Simulation summary

Within EAM (force field), a (100)-oriented D023 MgAg₃ surface (I4/mmm, tetragonal) (6.1 Å thick) is found to have a specific surface energy of 0.80 J/m².

Within GAM, a (100)-oriented ScGeTaO₆ surface (P4₂nm, tetragonal) (4.6 Å thick) (remark: doubtful: it includes the strain energy of another functional's geometry) is found to have a specific surface energy of 0.70 J/m².

Within EAM (force field), a (11-20)-oriented intermetallic Co₃Pt₃Ni surface (R3m, rhombohedral) (5.3 Å thick) is found to have a specific surface energy of 2.43 J/m².

Within hybrid DFT (HSE06), a (11-20)-oriented intermetallic V₃Ru₃Ga₂ surface (R3m, rhombohedral) (6.3 Å thick) (remark: doubtful: it includes the strain energy of another functional's geometry) is found to have a specific surface energy of 2.56 J/m².

Within DFT (r2SCAN), a (110)-oriented ordered W₀.₄Mo₀.₆ surface (I4/mmm, tetragonal) (8.9 Å thick) is found to have a specific surface energy of 3.25 J/m².

a (110)-oriented intermetallic NbMoPt₄ surface (Pmmm, orthorhombic) (9.1 Å thick) was studied in DFT (r2SCAN), where its specific surface energy equals 2.07 J/m².

a (100)-oriented intermetallic ZrPd₂Cu surface (I4/mmm, tetragonal) (5.9 Å thick) was studied in DFT (r2SCAN), where its specific surface energy equals 2.07 J/m².

Within DFT (PBEsol), a (010)-oriented Sr₂ZnNAs surface (P2₁/m, monoclinic) (8.0 Å thick) is found to have a specific surface energy of 1.01 J/m².

a (110)-oriented intermetallic TiPd surface (P4/mmm, tetragonal) (3.9 Å thick) was studied in DFT (r2SCAN), where its specific surface energy equals 1.95 J/m².

Within DFT (r2SCAN), a (100)-oriented trititanium aluminide surface (I4/mmm, tetragonal) (3.9 Å thick) is found to have a specific surface energy of 1.85 J/m².

a (311)-oriented α-polonium surface (6.0 Å thick) was studied in DFT (r2SCAN), where its specific surface energy equals 0.22 J/m².

Within hybrid DFT (HSE06), the (010) surface of Be2HgZnSe4 (Cm) (5.8 Å film) is found to have a specific surface energy of 0.26 J/m².

a (001)-oriented intermetallic NiCu₈ surface (I4/mmm, tetragonal) (7.1 Å thick) was studied in PET-OMat-S (machine-learned potential), where its specific surface energy equals 1.70 J/m².

Within DFT (PBEsol), a (110)-oriented intermetallic Ta₃Mn surface (P4/mmm, tetragonal) (6.6 Å thick) is found to have a specific surface energy of 2.95 J/m².

Within hybrid DFT (HSE06), the (010) surface of NbW3Mo6 (P21/m) (8.9 Å film) (remark: doubtful: it includes the strain energy of another functional's geometry) is found to have a specific surface energy of 3.37 J/m².

Within r²SCAN+rVV10, the (001) surface of YNi2Zn (Pmma) (19.6 Å film) is found to have a specific surface energy of 1.18 J/m².